We ran HSE06 on an O vacancy filled by one H in amorphous In-Ga-Zn oxide, In:Ga:Zn atomic ratio 4:1:1 (averaged over 3 sites with neighbourhood 3 In + 1 Zn) (remark: a learned potential made the glass; not checked against measurements) and found that its reaction energy per H for filling the vacancy from H2 gas (negative = favorable), charge state 0 when empty and +1 when filled, Fermi level at the CBM is -0.56 eV and its reaction energy per H for filling the vacancy from H2 gas (negative = favorable), charge state +2 when empty and +1 when filled, Fermi level at the CBM is -0.09 eV. We ran HSE06 on an O vacancy binding two H atoms in amorphous In-Zn-O (In:Zn = 1:1) (averaged over sites) (remark: a learned potential made the glass; not checked against measurements) and found that its reaction energy per H for filling the vacancy from H2 gas (negative = favorable), charge state 0 when empty and 0 when filled, Fermi level at the CBM is 0.33 eV and its reaction energy per H for filling the vacancy from H2 gas (negative = favorable), charge state +2 when empty and 0 when filled, Fermi level at the CBM is 0.61 eV. We ran HSE06 on an O vacancy binding two H atoms in amorphous In-Zn-O (In:Zn = 2:1) (averaged over sites) (remark: a learned potential made the glass; not checked against measurements) and found that its reaction energy per H for filling the vacancy from H2 gas (negative = favorable), charge state 0 when empty and 0 when filled, Fermi level at the CBM is 0.20 eV and its reaction energy per H for filling the vacancy from H2 gas (negative = favorable), charge state +2 when empty and 0 when filled, Fermi level at the CBM is 0.69 eV. We ran HISS on one H sitting in an O vacancy of amorphous In-Ga oxide having In:Ga = 3:1 (averaged over sites) (remark: a learned potential made the glass; not checked against measurements) and found that its reaction energy per H for filling the vacancy from H2 gas (negative = favorable), charge state 0 when empty and +1 when filled, Fermi level at the CBM is -0.39 eV and its reaction energy per H for filling the vacancy from H2 gas (negative = favorable), charge state +2 when empty and +1 when filled, Fermi level at the CBM is -0.41 eV. We ran HISS on an O vacancy holding two H in amorphous In-Ga-Zn oxide (In:Ga:Zn = 3:1:2) (mean over sites) (remark: a learned potential made the glass; not checked against measurements) and found that its reaction energy per H for filling the vacancy from H2 gas (negative = favorable), charge state 0 when empty and 0 when filled, Fermi level at the CBM is 0.25 eV and its reaction energy per H for filling the vacancy from H2 gas (negative = favorable), charge state +2 when empty and 0 when filled, Fermi level at the CBM is -0.06 eV. When one H sitting in an O vacancy of amorphous In-Zn oxide having In:Zn = 1:5 (averaged over 4 sites with neighbourhood 1 In + 3 Zn) is calculated with HSE06 (remark: a learned potential made the glass; not checked against measurements), the reaction energy per H for filling the vacancy from H2 gas (negative = favorable), charge state 0 when empty and +1 when filled, Fermi level at the CBM is -0.60 eV and the reaction energy per H for filling the vacancy from H2 gas (negative = favorable), charge state +2 when empty and +1 when filled, Fermi level at the CBM is -0.75 eV. We ran HSE06 (relaxed in HSE06) on an O vacancy filled by one H in amorphous In-Ga-Zn oxide, In:Ga:Zn atomic ratio 1:1:4 (averaged over sites) (remark: a learned potential made the glass; not checked against measurements) and found that its reaction energy per H for filling the vacancy from H2 gas (negative = favorable), charge state 0 when empty and +1 when filled, Fermi level at the CBM is -0.27 eV and its reaction energy per H for filling the vacancy from H2 gas (negative = favorable), charge state +2 when empty and +1 when filled, Fermi level at the CBM is -0.79 eV. When an O vacancy binding two H atoms in amorphous In-Ga-O (In:Ga = 1:2) (averaged over sites) is calculated with r²SCAN (remark: a learned potential made the glass; not checked against measurements), the reaction energy per H for filling the vacancy from H2 gas (negative = favorable), charge state 0 when empty and 0 when filled, Fermi level at the CBM is 0.12 eV and the reaction energy per H for filling the vacancy from H2 gas (negative = favorable), charge state +2 when empty and 0 when filled, Fermi level at the CBM is 0.24 eV. When an O vacancy filled by one H in amorphous In-Ga-Zn oxide, In:Ga:Zn atomic ratio 3:2:1 (averaged over 3 sites with neighbourhood 2 In + 2 Ga) is calculated with HSE06 (remark: a learned potential made the glass; not checked against measurements), the reaction energy per H for filling the vacancy from H2 gas (negative = favorable), charge state +2 when empty and +1 when filled, Fermi level at the CBM is -0.31 eV. We ran HSE06 on an O vacancy filled by one H in amorphous In-Ga-Zn oxide, In:Ga:Zn atomic ratio 1:1:2 (averaged over 3 sites with neighbourhood 1 Ga + 2 Zn) (remark: a learned potential made the glass; not checked against measurements) and found that its reaction energy per H for filling the vacancy from H2 gas (negative = favorable), charge state 0 when empty and +1 when filled, Fermi level at the CBM is -0.55 eV and its reaction energy per H for filling the vacancy from H2 gas (negative = favorable), charge state +2 when empty and +1 when filled, Fermi level at the CBM is -0.59 eV. We ran HISS on an O vacancy with two H inside, in amorphous InGaZnO (cation ratio In:Ga:Zn = 2:1:3) (averaged over sites) (remark: a learned potential made the glass; not checked against measurements) and found that its reaction energy per H for filling the vacancy from H2 gas (negative = favorable), charge state 0 when empty and 0 when filled, Fermi level at the CBM is 0.04 eV and its reaction energy per H for filling the vacancy from H2 gas (negative = favorable), charge state +2 when empty and 0 when filled, Fermi level at the CBM is -0.02 eV. When one H sitting in an O vacancy of amorphous Ga-Zn oxide having Ga:Zn = 1:1 (averaged over sites) is calculated with HSE06 (remark: a learned potential made the glass; not checked against measurements), the reaction energy per H for filling the vacancy from H2 gas (negative = favorable), charge state 0 when empty and +1 when filled, Fermi level at the CBM is 0.15 eV and the reaction energy per H for filling the vacancy from H2 gas (negative = favorable), charge state +2 when empty and +1 when filled, Fermi level at the CBM is -1.16 eV. We ran HSE06 on hydrogen-occupied oxygen vacancy (one H) in amorphous InGaZnO4 (mean over 4 sites with 1 In + 1 Ga + 2 Zn around the site) (remark: a learned potential made the glass; not checked against measurements) and found that its reaction energy per H for filling the vacancy from H2 gas (negative = favorable), charge state 0 when empty and +1 when filled, Fermi level at the CBM is -0.77 eV. We ran HSE06 on an O vacancy binding two H atoms in amorphous Ga-Zn-O (Ga:Zn = 1:5) (averaged over sites) (remark: a learned potential made the glass; not checked against measurements) and found that its reaction energy per H for filling the vacancy from H2 gas (negative = favorable), charge state 0 when empty and 0 when filled, Fermi level at the CBM is -0.02 eV and its reaction energy per H for filling the vacancy from H2 gas (negative = favorable), charge state +2 when empty and 0 when filled, Fermi level at the CBM is -0.45 eV. We ran r²SCAN on an O vacancy with two H inside, in amorphous InGaZnO (cation ratio In:Ga:Zn = 1:4:1) (averaged over sites) (remark: a learned potential made the glass; not checked against measurements) and found that its reaction energy per H for filling the vacancy from H2 gas (negative = favorable), charge state 0 when empty and 0 when filled, Fermi level at the CBM is 0.13 eV and its reaction energy per H for filling the vacancy from H2 gas (negative = favorable), charge state +2 when empty and 0 when filled, Fermi level at the CBM is 0.09 eV. We ran HSE06 on an O vacancy holding two H in amorphous In-Ga-Zn oxide (In:Ga:Zn = 2:1:1) (mean over sites) (remark: a learned potential made the glass; not checked against measurements) and found that its reaction energy per H for filling the vacancy from H2 gas (negative = favorable), charge state 0 when empty and 0 when filled, Fermi level at the CBM is 0.24 eV and its reaction energy per H for filling the vacancy from H2 gas (negative = favorable), charge state +2 when empty and 0 when filled, Fermi level at the CBM is 0.17 eV. We ran HSE06 on an O vacancy holding one H in amorphous In-Ga-Zn oxide (In:Ga:Zn = 3:1:1) (mean over 5 sites with 2 In + 2 Zn around the site) (remark: a learned potential made the glass; not checked against measurements) and found that its reaction energy per H for filling the vacancy from H2 gas (negative = favorable), charge state 0 when empty and +1 when filled, Fermi level at the CBM is -0.91 eV and its reaction energy per H for filling the vacancy from H2 gas (negative = favorable), charge state +2 when empty and +1 when filled, Fermi level at the CBM is -0.37 eV. When one H sitting in an O vacancy of amorphous In-Ga oxide having In:Ga = 2:1 (averaged over sites) is calculated with DD-PBE0 (remark: a learned potential made the glass; not checked against measurements), the reaction energy per H for filling the vacancy from H2 gas (negative = favorable), charge state 0 when empty and +1 when filled, Fermi level at the CBM is -0.34 eV and the reaction energy per H for filling the vacancy from H2 gas (negative = favorable), charge state +2 when empty and +1 when filled, Fermi level at the CBM is -0.28 eV. When an O vacancy binding two H atoms in amorphous In-Zn-O (In:Zn = 1:3) (averaged over sites) is calculated with r²SCAN (remark: a learned potential made the glass; not checked against measurements), the reaction energy per H for filling the vacancy from H2 gas (negative = favorable), charge state 0 when empty and 0 when filled, Fermi level at the CBM is 0.16 eV and the reaction energy per H for filling the vacancy from H2 gas (negative = favorable), charge state +2 when empty and 0 when filled, Fermi level at the CBM is 0.65 eV. When one H sitting in an O vacancy of amorphous In-Ga oxide having In:Ga = 1:1 (averaged over sites) is calculated with HSE06 (relaxed in HSE06) (remark: a learned potential made the glass; not checked against measurements), the reaction energy per H for filling the vacancy from H2 gas (negative = favorable), charge state 0 when empty and +1 when filled, Fermi level at the CBM is -0.23 eV and the reaction energy per H for filling the vacancy from H2 gas (negative = favorable), charge state +2 when empty and +1 when filled, Fermi level at the CBM is -0.34 eV. When an O vacancy holding two H in amorphous In-Ga-Zn oxide (In:Ga:Zn = 1:3:2) (mean over sites) is calculated with r²SCAN (remark: a learned potential made the glass; not checked against measurements), the reaction energy per H for filling the vacancy from H2 gas (negative = favorable), charge state 0 when empty and 0 when filled, Fermi level at the CBM is 0.23 eV and the reaction energy per H for filling the vacancy from H2 gas (negative = favorable), charge state +2 when empty and 0 when filled, Fermi level at the CBM is 0.20 eV. When an O vacancy filled by one H in amorphous In-Ga-Zn oxide, In:Ga:Zn atomic ratio 4:2:3 (averaged over sites) is calculated with r²SCAN (remark: a learned potential made the glass; not checked against measurements), the reaction energy per H for filling the vacancy from H2 gas (negative = favorable), charge state 0 when empty and +1 when filled, Fermi level at the CBM is -0.63 eV and the reaction energy per H for filling the vacancy from H2 gas (negative = favorable), charge state +2 when empty and +1 when filled, Fermi level at the CBM is -0.25 eV. We ran r²SCAN on an O vacancy binding two H atoms in amorphous Ga-Zn-O (Ga:Zn = 5:1) (averaged over sites) (remark: a learned potential made the glass; not checked against measurements) and found that its reaction energy per H for filling the vacancy from H2 gas (negative = favorable), charge state 0 when empty and 0 when filled, Fermi level at the CBM is 0.19 eV and its reaction energy per H for filling the vacancy from H2 gas (negative = favorable), charge state +2 when empty and 0 when filled, Fermi level at the CBM is -0.15 eV. We ran HISS on an O vacancy binding two H atoms in amorphous In-Ga-O (In:Ga = 1:5) (averaged over sites) (remark: a learned potential made the glass; not checked against measurements) and found that its reaction energy per H for filling the vacancy from H2 gas (negative = favorable), charge state 0 when empty and 0 when filled, Fermi level at the CBM is -0.02 eV and its reaction energy per H for filling the vacancy from H2 gas (negative = favorable), charge state +2 when empty and 0 when filled, Fermi level at the CBM is -0.72 eV.